DFT results

cubic GaZnIrTi (#216), Sn_Ga center, 1 in 8 by GGA-PBEsol (remark: doubtful: the moment doesn't fit the electron count, so bands are partly filled on this k-mesh) -> cell spin magnetic moment 0.573 μ_B, max. atomic spin moment m_s 0.042 μ_B
NaBaAgSnS4 (I-4), As substituting for S, 6.25% As by r²SCAN -> cell spin magnetic moment 1 μ_B, max. atomic spin moment m_s 0.277 μ_B
orthorhombic CdNa2Br4 (#65), neutral Na_Cd center, 28-atom cell by mBEEF -> cell spin magnetic moment 0.998 μ_B, max. atomic spin moment m_s 0.098 μ_B
monoclinic La2CaSe4 (#10), neutral Ca_La center (site 1 of 2), 28-atom cell by SCAN+rVV10 (remark: doubtful: the moment doesn't fit the electron count, so bands are partly filled on this k-mesh) -> cell spin magnetic moment 0.592 μ_B, max. atomic spin moment m_s 0.087 μ_B
rhombohedral IrRhB2O6 (#148), Pt_Ir center, 1 in 4 by MS0 -> cell spin magnetic moment 0.999 μ_B, max. atomic spin moment m_s 0.499 μ_B
wurtzite ZnO, Pd_Zn center, 1 in 18 by N12 -> cell spin magnetic moment 2 μ_B, max. atomic spin moment m_s 1.123 μ_B
dolomite-type CaB2SnO6, neutral V_B center, 40-atom cell by r²SCAN+D3(BJ) -> cell spin magnetic moment 3 μ_B, max. atomic spin moment m_s 0.831 μ_B
rhombohedral Zn2CaTeO6 (#146), Cu_Zn center (site 1 of 2), 1 in 8 by LDA+U -> cell spin magnetic moment 1 μ_B, max. atomic spin moment m_s 0.684 μ_B
GaSF, Sn_Ga center in a sheet, 1 in 12 by BLYP -> cell spin magnetic moment 1 μ_B, max. atomic spin moment m_s 0.271 μ_B
rhombohedral TiMn2CoO6 (#146), Cd_Mn center (site 1 of 2), 1 in 8 by r²SCAN -> cell spin magnetic moment 19 μ_B, max. atomic spin moment m_s 4.347 μ_B
eulytite (Bi4Si3O12), H_O center, 1 in 24 by r²SCAN -> cell spin magnetic moment 1 μ_B, max. atomic spin moment m_s 0.185 μ_B
VInO4-I, Pb_In center (site 1 of 2), 1 in 4 by r²SCAN -> cell spin magnetic moment 1 μ_B, max. atomic spin moment m_s 0.193 μ_B
triclinic NiY6Br10 (#2), Te_Br center (site 4 of 5), 1 in 20 by r²SCAN -> cell spin magnetic moment 1 μ_B, max. atomic spin moment m_s 0.103 μ_B
rhombohedral MgK2C2O6 (#166), Ag_Mg center, 1 in 4 by rev-vdW-DF2 (remark: doubtful: the moment doesn't fit the electron count, so bands are partly filled on this k-mesh) -> cell spin magnetic moment 0.718 μ_B, max. atomic spin moment m_s 0.288 μ_B
orthorhombic Y3O4Cl (#63), neutral V_Cl center, 32-atom cell by GGA-PBEsol -> cell spin magnetic moment 1 μ_B, max. atomic spin moment m_s 0.017 μ_B
hexagonal LiF2H (#194), neutral H_i center, 32-atom cell by mBEEF -> cell spin magnetic moment 1 μ_B, max. atomic spin moment m_s 0.409 μ_B
orthorhombic AlGaSb2 (#21), neutral V_Sb center (site 1 of 2), 24-atom cell by HLE17 -> cell spin magnetic moment 0.922 μ_B, max. atomic spin moment m_s 0.116 μ_B
monoclinic TiSrP2O8 (#15), Si_P center, 1 in 8 by r²SCAN+D3(BJ)-ATM -> cell spin magnetic moment 1 μ_B, max. atomic spin moment m_s 0.659 μ_B
Li2TiF6 (P-31m), O substituting for F, 2.78% O by r²SCAN -> cell spin magnetic moment 1 μ_B, max. atomic spin moment m_s 0.790 μ_B
KNbO3 (P4mm), Ni substituting for Nb, 25% Ni by WC+U (remark: doubtful: the moment doesn't fit the electron count, so bands are partly filled on this k-mesh) -> cell spin magnetic moment 1.968 μ_B, max. atomic spin moment m_s 1.198 μ_B
MgMoN2 (P63/mmc), Cu substituting for Mo, 1 in 8 by GGA-PBEsol (remark: doubtful: the cell isn't fully relaxed) -> cell spin magnetic moment 2.125 μ_B, max. atomic spin moment m_s 0.399 μ_B
Ge2AlTaO6, Cu substituting for Ge in a sheet, 1 in 6 by r²SCAN -> cell spin magnetic moment 1 μ_B, max. atomic spin moment m_s 0.503 μ_B
rhombohedral GeSb2Te4 (#160), vanadium substituting for antimony (site 2 of 2), 1 in 8 by TASK (remark: doubtful: the moment doesn't fit the electron count, so bands are partly filled on this k-mesh) -> cell spin magnetic moment 2.223 μ_B, max. atomic spin moment m_s 2.532 μ_B
tetragonal Cd3BeTe4 (#121), Ga_Cd center (site 1 of 2), 1 in 15 by PBEsol+D3(BJ) (remark: doubtful) -> cell spin magnetic moment 0.164 μ_B, max. atomic spin moment m_s 0.030 μ_B
orthorhombic CrCuO2 (#63), neutral V_O center, 32-atom cell by GGA-PBEsol -> cell spin magnetic moment 0.000 μ_B, max. atomic spin moment m_s 2.394 μ_B
monoclinic VScO4 (#15), In_V center, 1 in 4 by PBEsol+SOC -> cell spin magnetic moment 2 μ_B, max. atomic spin moment m_s 0.514 μ_B, maximum magnitude of the site-projected orbital moment 0.001 μ_B
trigonal ZnCd2MgO4 (#156), neutral V_Cd center (site 3 of 4), 48-atom cell by r²SCAN+D3(BJ) (remark: doubtful: the moment doesn't fit the electron count, so bands are partly filled on this k-mesh) -> cell spin magnetic moment 1.578 μ_B, max. atomic spin moment m_s 0.400 μ_B
rhombohedral CaI2 (#166), Te_I center, 1 in 24 by r²SCAN -> cell spin magnetic moment 1 μ_B
tetragonal Al2InNAs2 (#119), neutral V_As center, 30-atom cell by HLE16 -> cell spin magnetic moment 1 μ_B, max. atomic spin moment m_s 0.071 μ_B
tetragonal VLi2F6 (#136), neutral v_Li center, 36-atom cell by PBEsol+U -> cell spin magnetic moment 3 μ_B, max. atomic spin moment m_s 0.968 μ_B
tetragonal VCuAg2Te4 (#111), Cd_Cu center, 1 in 4 by r²SCAN -> cell spin magnetic moment 1 μ_B, max. atomic spin moment m_s 1.047 μ_B
triclinic Ga3In4PAs6 (#1), neutral V_In center (site 1 of 4), 28-atom cell by r²SCAN (remark: doubtful: the moment doesn't fit the electron count, so bands are partly filled on this k-mesh) -> cell spin magnetic moment 0.679 μ_B, max. atomic spin moment m_s 0.298 μ_B